Al(CH3)2* + MoOCl4* → Al(CH3)2Cl* + MoOCl3* on Mo(110) by harmonic transition-state theory on RPBE//rev-vdW-DF2 (remark: the path may rise further; only an estimate, as no saddle converged; further bonds break past the saddle) -> log₁₀(k_1/s⁻¹), forward step, per site with θ = 1 for each adsorbed reactant, T = 200 °C 5.1, log₁₀(k_1/s⁻¹), forward step, per site with θ = 1 for each adsorbed reactant, T = 300 °C 6.3, log₁₀(k_1/s⁻¹), forward step, per site with θ = 1 for each adsorbed reactant, T = 400 °C 7.2, log10 of the site-normalized backward rate constant in s⁻¹ at unit coverages, 300 °C 4.1
dried a-SiO2 with strained, exposed Si atoms and 1.4 free OH groups per nm², F atom (in F5W; bonded to W; one of 5 alike) of reacted WF6 (split into F5W (on O) and F (on Si)), θ = 0.69 nm⁻² by r²SCAN on r²SCAN+rVV10 geometries (remark: one small patch, and a learned potential made the glass; the surface is metastable, as it has a lower form; other products may be lower) -> Bader effective charge of fluorine in the ground state -0.58 e, CLS_max − CLS_min for F 1s over like atoms (initial state) 0.53 eV